Computed values

low quartz (SiO2), Sn incorporated on the Si sublattice complexed with a vacancy on the O sublattice, charge +2, atom: O with 1 Si at 1.63 Å and 1 Sn at 1.93 Å, 1.9 Å from the defect / HSE06 ΔSCF on r2SCAN geometries (remark: such values missed their lab check; an unsure alignment) / O 1s core-level shift relative to the perfect crystal 1.07 eV
amorphous InGaZnO4 with a low mass density of 4.75 g cm⁻³, O atom (neighbours Ga at 1.90 Å (which has 4 O), In at 2.10 Å (4 O), In at 2.11 Å (4 O); 2.5 Å from the defect) at an O vacancy holding one H (charge +1; as H on metal; the missing O was bonded to 2 In and 1 Ga; nearest metals Ga at 1.9 Å, In at 2.1 Å, In at 2.5 Å, Ga at 3.3 Å and In at 3.7 Å) / HSE06 ΔSCF on r2SCAN geometries (remark: not checked against measurements; a learned potential made the glass; without the cell's charged background, about 0.2 eV higher per unit of positive charge) / ΔE_B(O 1s) with respect to the pristine-film O average 0.64 eV